DFT results

CF4 [C2/c] (at 4 GPa) was studied in HSE06+D3 (remark: without LO-TO splitting), where its maximum zone-center phonon frequency (no LO-TO splitting) equals 1356 cm⁻¹.